Simulation summary

1. YNiIn₂ in Cmcm, orthorhombic: PET-OMat-S (machine-learned potential) formation enthalpy -0.46 eV per atom
2. HfSSe in Pmn2₁, orthorhombic: rev-vdW-DF2 (remark: doubtful: it includes the strain energy of another functional's geometry) formation enthalpy -1.53 eV per atom
3. CsLiZnF₆ in P312, trigonal: DFT-r2SCAN formation enthalpy -2.16 eV per atom
4. GaAsO₄ (gallium orthoarsenate) in C222₁, orthorhombic: MACE-MPA-0 (machine-learned potential) formation enthalpy -1.66 eV per atom; vs observed: GaAsO4 (P3121): formation enthalpy -240.6 kcal/mol (298 K)
5. PtNiSi in P4/nmm: optB86b-vdW formation enthalpy -0.64 eV per atom
6. Cu₂AlSi in Fm3̄m, cubic: DFT-r2SCAN formation enthalpy 0.17 eV per atom
7. KVBr₆ in F4̄3m, cubic: PET-MAD-S 1.6 (machine-learned potential) formation enthalpy -1.18 eV per atom
8. Cu₂InAlSe₃S in P1, triclinic: DFT-PBEsol formation enthalpy -0.54 eV per atom
9. Zn₄SSe₂Te in C2/m, monoclinic: DFT-r2SCAN formation enthalpy -0.48 eV per atom
10. V2PtC in R3m: DFT-HSE06 formation enthalpy -0.68 eV per atom
11. MgHg2Zn3Te6 in P3m1: optPBE-vdW formation enthalpy -0.38 eV per atom
12. Au₂HgSiS₃Te in Cm, monoclinic: DFT-PBEsol (remark: doubtful: it relaxed to a cell whose proportions differ from the given one's by over 8%) formation enthalpy -0.16 eV per atom